DFT results

Calculations on a Zn substitutional in diamond cubic Si (charge 0, spin 1, about C3v symmetry, nucleus: Si with 4 Si at 2.36 to 2.37 Å, 5.94 Å from the atom with the most spin, mean of 6 alike) with HSE06 (remark: the ground state is unsure; sensitive to the k-mesh) yield a net spin on the atom (in its Voronoi cell) of 0.033 electrons, a net s spin on the atom (in its PAW sphere) of 0.002 electrons, a net p spin on the atom (in its PAW sphere) of 0.015 electrons and a net d spin on the atom (in its PAW sphere) of 0.001 electrons.
Calculations on interstitial Fe in 4H-SiC (4H polytype, charge -1, spin 1/2, about C1 symmetry, nucleus: C with 4 Si at 1.79 to 1.98 Å and 1 Fe at 2.00 Å, 2.0 Å from the atom with the most spin) with r2SCAN on HSE06 geometries yield a net spin on the atom (in its Voronoi cell) of 0.027 electrons.